Calculated properties

| Formula | Symmetry | Case | measured | Functional | Remark | Result |
|---|---|---|---|---|---|---|
| BeZnP2 | Cmcm, no. 63 | - | - | r2SCAN | - | density 3.42 g/cm³; energy above competing phases 61 meV/atom; cohesive energy 3.28 eV/atom; states at Fermi level 0.07 per eV per atom |
| LiNbO3-type zinc metagermanate | - | - | - | r2SCAN | - | density 6.52 g/cm³; cohesive energy 4.47 eV/atom |
| Pd5C3Bi | Cm | - | - | r2SCAN | - | magnetic moment 0.00 μB per atom |
| Fe2(S2)(SO4)2·22H2O | P-1, no. 2 | - | - | r2SCAN+rVV10 | - | largest atomic moment 3.79 μB; magnetisation 0.00 T; lead of parallel spins over the best other order -81 meV per magnetic atom |
| CeYH4 | P4/mmm, no. 123 | - | - | r2SCAN | - | volume 13.0 Å³ per atom |
| Mo3O5 | Pmmm, no. 47 | - | - | r2SCAN+U | - | magnetic moment 0.00 μB per atom |
| BaCaPtAs2 | Cmc21, no. 36 | - | - | r2SCAN | - | theoretical least direct gap 0.88 eV |
| NaIn4PbSb3 | P-43m | - | - | r2SCAN+rVV10 | - | formation energy -0.15 eV per atom |
| La4As3 | I-43d, no. 220 | - | - | the RPA on formation and cohesion (on r2SCAN's orbitals) | from grey As | formation energy by the RPA -1.40 eV per atom |
| Li6Cu5AuAs2OCl2 | P4/mmm | - | - | r2SCAN | - | magnetic moment 0.00 μB per atom |
| NiScSbO5 | Cc, no. 9 | - | - | r2SCAN+U | - | magnetic moment 0.00 μB per atom |
| Cu3InAlBi3 | P4/nmm, no. 129 | - | - | r2SCAN+rVV10 | - | volume 21.8 Å³ per atom |
| TiTcO4 | I41md, no. 109 | - | - | r2SCAN | - | formation energy -2.49 eV per atom |
| WMo2N6 | P3m1 | - | - | HSE06 | - | theoretical band gap 1.48 eV |
| Na3CrF5 | Cm, no. 8 | - | - | r2SCANh | - | theoretical band gap 3.03 eV |
| Cu2Ge2Te3 | P63/mmc, no. 194 | - | - | r2SCAN+rVV10 | - | volume 26.7 Å³ per atom |
| ScInN2 | Pm, no. 6 | - | - | r2SCAN | - | theoretical band gap 0.00 eV |
| NaSbO3 | C2/c | - | NaSbO3 (ilmenite, R-3): band gap 3.6 eV | r2SCAN | - | theoretical band gap 3.54 eV |
| Sc2S9 | C2/c, no. 15 | - | - | r2SCAN+rVV10 | - | theoretical least direct gap 1.14 eV |
| Mn3Co2Ge5 | P21/m, no. 11 | - | - | r2SCAN | - | magnetic moment 1.18 μB per atom |
| MnNb2S4 | P-3m1, no. 164 | - | - | r2SCAN+rVV10 | - | formation energy -1.21 eV per atom |
| (150)-oriented Th2NiC surface | Cmcm, no. 63 | nonmagnetic calculation | - | r2SCAN | - | surface energy 1.39 J/m² |
| Mn2Al2O7 | P2/m, no. 10 | - | - | r2SCAN | - | shear modulus 110 GPa; Young's modulus 282 GPa |
| AgNiO3 | R-3, no. 148 | - | - | r2SCAN | - | magnetic moment 0.20 μB per atom |